Computed values

| compound | functional | remark | result |
|---|---|---|---|
| the reaction SiF3N(CH3)2* → N(CH3)2* + SiF3* on Si/Ti-terminated Ti5Si3(0001) | rev-vdW-DF2 | the program warned about an electronic state | TS N···Si distance (bond cleavage) 3.08 Å; absolute value of the transition-state imaginary frequency, frozen slab 74 1/cm; Bader charge on the adsorbate in the transition state (net) -1.29 e; ZPE correction to Ea,fwd -0.05 eV |
| breakdown of surface-bound SiH3N(CH3)2 to adsorbed N(CH3)2 and SiH3 fragments on (010)-oriented ScSi (Sc/Si surface termination, unit cell edges c < a < b) | rev-vdW-DF2 | the saddle has no imaginary mode on a rigid slab | TS N···Si distance (bond cleavage) 2.76 Å; Bader charge on the adsorbate in the transition state (net) -1.17 e; ZPE correction to Ea,fwd -0.07 eV |